First-principles data

GGA-PBE run on CsCl-type PdLu (Pm-3m) finished: density = 11.42 g cm⁻³, formation energy ΔEcp relative to the most competing phases = 8 meV per atom, E_coh per atom = 4.85 eV/atom, density of states at the Fermi level = 0.56 per eV per atom
r²SCAN run on BeScSi (P63/mmc) finished: density = 3.01 g cm⁻³, formation energy ΔEcp relative to the most competing phases = -24 meV per atom, E_coh per atom = 4.79 eV/atom, density of states at the Fermi level = 0.41 per eV per atom
r2SCAN+D4 run on CuNbOCl4 (C2) finished: density = 3.68 g cm⁻³, formation energy ΔEcp relative to the most competing phases = 26 meV per atom
r²SCAN run on AlMoB3 (Cmcm) finished: density = 5.68 g cm⁻³, formation energy ΔEcp relative to the most competing phases = 114 meV per atom, E_coh per atom = 5.75 eV/atom, density of states at the Fermi level = 0.18 per eV per atom
GGA-PBEsol run on LiCdSb (F-43m) finished: density = 5.52 g cm⁻³
r2SCAN+rVV10 run on TaO4Cl (C2) finished: density = 5.28 g cm⁻³, formation energy ΔEcp relative to the most competing phases = 231 meV per atom, E_coh per atom = 5.16 eV/atom
GGA-PBEsol run on cobalt ditelluride (CoTe2) (P-3m1) finished: density = 8.05 g cm⁻³, density of states at the Fermi level = 0.48 per eV per atom; vs measured: CoTe2 (marcasite, Pnnm): density 8 g/cm³ (from X-ray cell)
r²SCAN run on IrY2 (Pbcm) finished: density = 7.95 g cm⁻³, formation energy ΔEcp relative to the most competing phases = 44 meV per atom, E_coh per atom = 5.84 eV/atom, density of states at the Fermi level = 0.94 per eV per atom
r²SCAN run on IrSbTe (P213) finished: density = 10.94 g cm⁻³, formation energy ΔEcp relative to the most competing phases = -89 meV per atom, E_coh per atom = 4.46 eV/atom; vs measured: density 11.2 g/cm³ (pyrite type, 298 K, ordered, X-ray density)
r²SCAN run on NbLiTeO5 (P21) finished: density = 4.66 g cm⁻³, formation energy ΔEcp relative to the most competing phases = 6 meV per atom, E_coh per atom = 5.20 eV/atom
r²SCAN run on OsTbPO (P4/nmm) finished: density = 10.44 g cm⁻³, formation energy ΔEcp relative to the most competing phases = -8 meV per atom, density of states at the Fermi level = 0.18 per eV per atom
r²SCAN run on Ca4Cu2P3I (P-3m1) finished: density = 3.74 g cm⁻³, formation energy ΔEcp relative to the most competing phases = 83 meV per atom, E_coh per atom = 3.93 eV/atom